Simulation summary

At the r²SCAN level, a neutral Ni(i) center in nickel (Ni) [R-3m] (periodic cell with 27 atoms) (remark: doubtful: the result may have an error that comes from the set-up or the analysis) shows a largest displacement magnitude among host-lattice atoms of 1.605 Å.
At the r²SCAN+D3(BJ) level, Nb2Al3Pt3 intermetallic [Pmmn] shows an electronic density of states near the Fermi level (within about 0.4 eV) of 0.599 states/eV per atom.
At the PET-OMat-S (machine-learned potential) level, a (110) slab of MnFeNiGa intermetallic [F-43m] (6.0 Å thick film) shows a surface formation energy of 1.8 J/m2.
According to PBEsol+DMFT, CoPt4Ni intermetallic [P4/mmm] has a largest paramagnetic-state d-shell local moment at long times of 1.425 Bohr magnetons, a maximum short-time (τ = 0) d-shell moment of 1.835 Bohr magnetons and a quasiparticle mass enhancement factor m*/m_b of 2.213.